Calculated properties

Crystal & Space group & Method & Elastic constant (C46) [GPa] \\
\hline
Sr2AgAu3 & Cm & r2SCAN & 1.6 \\